Task: estimate the r²SCAN result for B(O) in MgO.
Answer: Q_Bader(B), q = +5 2.33 e, Q_Bader(B), q = +4 1.65 e, Q_Bader(B), q = +3 0.85 e, Q_Bader(B), q = 0 -1.67 e, Q_Bader(B), q = -1 -2.30 e and Q_Bader(B), q = -2 -2.90 e

Task: estimate the r2SCAN ΔSCF on r2SCAN+rVV10 geometries result for a C atom (in C11H24HfN3; bonded to 3 H and N; one of 6 alike) of reacted HfCp(NMe2)3 (split into C9H17HfN2 (on O) and C2H7N (with H from the slab, with no bond to the surface)) on amorphous HfO₂ surface with OH at an areal density of 6.7 nm⁻² (coverage = 0.84/nm2) (remark: not checked against measurements; one small patch, and a learned potential made the glass; other products may be lower).
Answer: C 1s CLS (reference: C bonded to 3 H and 1 N in CpHf(NMe2)3 gas) -1.40 eV, initial-state C 1s binding-energy shift vs. C bound to 3 H and N in gas-phase CpHf(NMe2)3 -0.55 eV and C 1s binding energy shift due to final-state effects (reference: C attached to 3 H and one N in an isolated CpHf(NMe2)3 molecule) -0.85 eV

Task: estimate the RPBE//rev-vdW-DF2 result for the reaction Al(CH3)2Cl* → Al(CH3)2* + Cl* on Al-terminated θ-CuAl2(001) precovered with 6.8 CH3 per nm² (1.46 nm² surface supercell) (remark: the surface itself rearranges; the layer rearranges into a higher form than its reference, and a lower one may exist; the saddle is mainly another motion than the bond's breaking).
Answer: ETS − E(separately adsorbed products) 0.54 eV and transition-state energy relative to the gas-phase reactant 2.25 eV

Q: What does rev-vdW-DF2 give for interstitial F in the subsurface of Si-terminated CoSi₂(111) (weakest-bound of 5 F_ads per cell (10.1 nm⁻²) taken to its lowest-energy F_sub site ≤ 2.58 Å deep, the rest remaining F_ads) (remark: a whole plane shifted sideways, so it may depend on the slab's size; metastable, as a structure with a displaced host atom lies lower)?
A: The maximum host displacement Δr_max due to all F atoms in the cell is 1.37 Å and the host-lattice strain energy per cell due to all F atoms is 3.84 eV.

Q: What does ωB97M-V/SMD//B3LYP-D4 give for the aqueous cleavage of the Si-O bond of SiF-O at a corner of the cube Si8O12, whose other corners bear H (a cluster model of SiO2) by water (associative route in pure H₂O, 3 explicit waters in addition to the reactants) (remark: this method missed its lab check; in ωB97M-V/SMD it lies below a neighboring minimum, so is no barrier from that side)?
A: The Gibbs free energy of the second transition state (H transfer) relative to the separated reactants at 25 °C is 22.2 kJ/mol.

Task: estimate the TASK on r2SCAN geometries result for β-Ga2O3 (C2/m) with Cl on 2.78% of the O sites (1.6×10²¹ cm⁻³) (periodic array of neutral dopants, site beside 3 Ga (1 of them tetrahedral), at the undoped r2SCAN lattice, site symmetry m, no spin-orbit coupling) (remark: the same calculation in HSE06 missed its lab check).
Answer: Fermi level position with respect to the valence band edge (EF − Ev) 5.282 eV, increase in the optical gap ΔEg,opt 1.239 eV, optical effective mass of electrons m*_opt 0.497 m_0 and unscreened plasma frequency 2.10 eV

Task: estimate the r2SCAN+rVV10 result for the band of the Si-N stretch of NH2 bonded to Si (mixed with the bend of CH bonded to two C and Hf; motion of the slab's own bonds; one mode per cell) at the reacting site after the step N-H* + Hf(MeCp)2Me(OMe) → N-Hf(MeCp)2(OMe)* + CH4 on (0001)-oriented β-Si₃N₄ with 6.0 NH₂ and 6.0 NH surface species per nm² (1.5 nm² supercell) (remark: the product may have lower forms).
Answer: mean length of the bonds involved in the stretch 1.730 Å, Cartesian interatomic force constant along the bond 19.8 eV/Å² and relative weight of the specified vibration in the band 42 %

Task: estimate the r²SCAN result for Re(Ga) in InGaZnO₄ (space group P2/m, #10) (ordered cation distribution, stable (not metastable) configuration for each charge state) (remark: one charge would lose its carrier to a band; not checked against measurements).
Answer: (4+/3+) transition level above the valence band -0.19 eV, pressure coefficient of ε(+4/+3) − EV -43 meV/GPa and d(EC − ET)/dp, +4/+3 level 63 meV/GPa

Q: What does RPBE ΔSCF on r2SCAN+rVV10 geometries give for a C atom (in C8H24N4Ta; bonded to 3 H and N; one of 8 alike) of reacted Ta(NMe2)5 (split into C8H24N4Ta (on Mo) and C2H6N (on Mo)) on uncovered (110) face of molybdenum (coverage = 0.89/nm2) (remark: its lab check passed, but had no case like this; other products may be lower; the hole is probably overscreened in this small cell; a charge-transfer final state, so the main line may lie higher)?
A: The binding energy of the C 1s photoemission line (zero at the Fermi level, calibrated using one measured line) is 286.03 eV.

Task: estimate the harmonic transition-state theory on r2SCAN+rVV10//rev-vdW-DF2 result for the reaction SiCl* → Cl* + Si* on Si-terminated MnP-type RhSi(011) (axes b < a < c) (remark: the same calculation in rev-vdW-DF2 missed its lab check on barriers).
Answer: log10 of the forward rate constant in s⁻¹ at 200 °C 7.4, log10 of the forward rate constant in s⁻¹ at 300 °C 8.3, log10 of the forward rate constant in s⁻¹ at 400 °C 8.9 and log10(k_rev/s⁻¹) at 300 °C, per site at unit coverages 5.3

Task: estimate the r2SCAN+rVV10//rev-vdW-DF2 result for CH₃CHCH on the mixed aluminum/iridium-terminated IrAl (110) surface (remark: the same calculation in rev-vdW-DF2 missed its lab check).
Answer: E_f (vs. CH₄(g), H₂(g)) 2.28 eV

Task: estimate the ωB97M-V/SMD//B3LYP-D4 result for the aqueous cleavage of the Si-C bond of Si(OH)3-CH=CH2 (a cluster model of a low-k film, as made or after a plasma) by F⁻ (3 additional explicit water molecules, 1 M etchant, associative mechanism) (remark: this method missed its lab check).
Answer: gas-phase electronic energy component of the Gibbs free energy of activation at 25 °C -17.0 kJ/mol, continuum solvation contribution to the Gibbs energy of activation at 25 °C 91.3 kJ/mol, ΔZPE term of the free-energy barrier ΔG‡ at 25 °C 5.6 kJ/mol, thermal contribution to the activation enthalpy (excluding zero-point energy) at 25 °C -5.7 kJ/mol and ΔG‡ − ΔH‡ at 25 °C (entropic term, −TΔS‡) 67.0 kJ/mol

Q: What does PBE0-D3(BJ)/SMD//B3LYP-D4 give for the aqueous-phase HCl attack that cleaves the Y–O bond of the Y-silicate model cluster Y(OH)₂(H₂O)-OSi(OH)₃ (3 extra explicit H2O, [preassociated etchant] = 1 M, via initial coordination of the entering group to the metal) (remark: this method missed its lab check; the metal has fewer neighbors than in many solids, so may react far more easily than its film; the metal may hold too few waters; ωB97M-V's barriers on metals are below measured ones; forms with a further bridge, which can be much lower, were left out)?
A: The overall free-energy barrier ΔG‡ (25 °C, largest climb from the reactants or any earlier minimum) is 36.6 kJ/mol and the log10 k (Eyring, per bond, k in s⁻¹, 25 °C, 1 M preassociated etchant) is 6.4.

Q: What does r2SCAN-D4//ωB97X-D3(BJ) give for gaseous GaMeBr2 (name: dibromo(methyl)gallium) (remark: not checked against measurements)?
A: The IP_ad is 9.64 eV, the EA_adiab is 1.36 eV and the first VDE of the corresponding monoanion is 2.46 eV.

Task: estimate the HSE06 on r2SCAN+rVV10 geometries result for tetragonal (P42/nmc) HfO2 with Lu on 6.25% of the cation sites and compensating vacancies on 1.56% of the O sites (stress-free, one quasi-random Hf30Lu2O63 cell) (remark: not checked against measurements).
Answer: highest occupied energy level vs. that of the polar Pca2_1 polymorph, aligned on the anions -0.07 eV and E_CBM − E_CBM(polar Pca21 phase), aligned at the anions 0.97 eV

Q: What does HSE06 give for polar orthorhombic (Pca21) ZrO₂ with Lu on 3.12% of the cation sites and Ta on 3.12% of the cation sites (stress-free, Zr₃₀LuTaO₆₄ SQS supercell, one configuration) (remark: not checked against measurements)?
A: The calculated electronic band gap (counting any defect levels) is 5.31 eV.